Calculated properties

formula & space group & system & functional & remark & substitution energy E_sub [eV] \\
\hline
triclinic Ag2Mo2O7 & - & Mg atom occupying an Ag lattice site (MgAg) (5-fold site), substituted fraction x = 1/8 & r2SCAN+rVV10 & doubtful: it includes the strain energy of another functional's geometry & -4.0 \\
tetragonal SrTiO3 & I4/mcm & Ce substituting for Sr, 1 in 8 & HSE06 & doubtful: it includes the strain energy of another functional's geometry & -1.4 \\
La2ScRh4P3 & P-4m2 & As substituting for P (8-fold site), 1 in 12 & HSE06 & doubtful: it includes the strain energy of another functional's geometry & 0.0 \\
Pd2NiAg3Sn2 & Pm & Li atom occupying a Pd lattice site (LiPd) (site 2 of 2), substituted fraction x = 1/8 & MACE-MPA-0 (machine-learned potential) & - & -0.2 \\
Pd8AuSn2 & P-1 & Ga atom occupying a Sn lattice site (GaSn), substituted fraction x = 1/6 & r²SCAN & - & -0.2 \\
In2AlTe4 & I-42m & Ge atom occupying an In lattice site (GeIn), substituted fraction x = 1/8 & PBEsol & - & 0.6 \\
InSb-IV & Cmcm & Ru atom occupying an In lattice site (RuIn) (site 1 of 2), substituted fraction x = 1/12 & r²SCAN & doubtful & 1.5 \\
Na10SrSn12 & I-43m & Pb atom occupying a Sn lattice site (PbSn), substituted fraction x = 1/24 & r2SCAN+SOC & doubtful: it includes the strain energy of another functional's geometry & 0.0 \\
La3BiO & R-3m & S atom occupying an O lattice site (SO), substituted fraction x = 1/9 & PBEsol & - & 2.5 \\
Zr3Ga5 & Cmcm & Hg atom occupying a Ga lattice site (HgGa) (site 1 of 3), substituted fraction x = 1/20 & r²SCAN & - & 1.1 \\
LaNbPO & P4/nmm & N substituting for O, 1 in 8 & SevenNet-l3i5 (machine-learned potential) & - & 3.3 \\
Cs2NaFeCl6 & I4/mmm & S atom occupying a Cl lattice site (SCl), substituted fraction x = 1/18 & r2SCAN+rVV10 & - & 2.7 \\
Ba2ZnSi2O7 & C2/c & S substituting for O (site 4 of 4), 1 in 14 & PBEsol & - & 3.2 \\
PtNiCu2Al6 & Cm & Ir substituting for Pt, 1 in 4 & HSE06 & - & 0.0 \\
InCoSb & F-43m & Ir atom occupying a Co lattice site (IrCo), substituted fraction x = 1/8 & PBEsol & - & -0.3 \\
fluorite-type NiSi2 & - & Bi atom occupying a Ni lattice site (BiNi), substituted fraction x = 1/16 & PBEsol & doubtful & 6.2 \\
Sr2Co2O5 & Cm & Rh atom occupying a Co lattice site (RhCo) (site 1 of 2), substituted fraction x = 1/8 & PBEsol & - & 0.9 \\
Al3PSb2 & P3m1 & Ge atom occupying a P lattice site (GeP) (site 2 of 2), substituted fraction x = 1/8 & PET-OMat-S (machine-learned potential) & - & 1.2 \\
Hf2Ni2GaBi & Fdd2 & As substituting for Bi, 1 in 4 & PET-MAD-S 1.6 (machine-learned potential) & - & -1.3 \\
rock-salt ScS & Fm-3m & C substituting for S, 1 in 16 & r²SCAN & - & 1.8 \\
MnPt4Pd3 & C2/m & Cu atom occupying a Pd lattice site (CuPd) (next to 4 Mn and 8 Pt), substituted fraction x = 1/12 & HSE06 & doubtful: it includes the strain energy of another functional's geometry & 0.3 \\
Mn2Al & I4/mmm & Re atom occupying a Mn lattice site (ReMn), substituted fraction x = 1/18 & SCAN+rVV10 & doubtful: it includes the strain energy of another functional's geometry & -0.2 \\
Mg3ZnO4 & P-43m & Cl atom occupying an O lattice site (ClO), substituted fraction x = 1/16 & PBEsol & - & 3.5 \\
Ba2MgMoO6 & Fm-3m & Cl atom occupying an O lattice site (ClO), substituted fraction x = 1/24 & HSE06 & doubtful: it includes the strain energy of another functional's geometry & 3.5 \\
Ta2PdSe6 & C2/m & Hf atom occupying a Ta lattice site (HfTa), substituted fraction x = 1/6 & BEEF-vdW & - & -1.0 \\
Na3Bi & P-3c1 & Ge atom occupying a Bi lattice site (GeBi), substituted fraction x = 1/6 & r2SCAN+D3(BJ)-ATM & - & 2.1 \\
LaRu2AlO6 & Pmn2_1 & Ba atom occupying a La lattice site (BaLa), substituted fraction x = 1/4 & N12 & doubtful: it includes the strain energy of another functional's geometry & 3.0 \\
PNO & I2_12_12_1 & Sb atom occupying a P lattice site (SbP), substituted fraction x = 1/12 & PBEsol & doubtful: the cell isn't fully relaxed & 3.9 \\
Y2RhPd & P4/mmm & Ni atom occupying a Pd lattice site (NiPd), substituted fraction x = 1/8 & PBEsol & - & 1.1 \\
Sr2Au & I4/mcm & Zn atom occupying an Au lattice site (ZnAu), substituted fraction x = 1/8 & HSE06 & doubtful: it includes the strain energy of another functional's geometry & 1.2 \\
Mg2SnZnO4 & Pm & Ga atom occupying a Sn lattice site (GaSn), substituted fraction x = 1/4 & r2SCAN+D3(BJ)-ATM & - & -0.1 \\
Pb2ZrNbO6 & R3m & Ga atom occupying a Pb lattice site (GaPb) (site 1 of 2), substituted fraction x = 1/8 & PBEsol & - & -0.6 \\